Compound & Symmetry & Case & Method & Conduction-band density of states mass from G₀W₀ [m₀] \\
\hline
ordered Mg1.5Cd0.5ZnAs2 & P4_2mc & start: r²SCAN, carriers: electrons & G0W0@r2SCAN, with spin-orbit coupling where it matters, at 300 K & 0.08 \\
PbZrO3 & Amm2 & start: r²SCAN, carriers: electrons & G0W0@r2SCAN, with spin-orbit coupling where it matters, at 300 K & 0.66 \\
InAlO3 & Pnma & start: r²SCAN, carriers: electrons & G0W0@r2SCAN, with spin-orbit coupling where it matters, at 300 K & 0.30 \\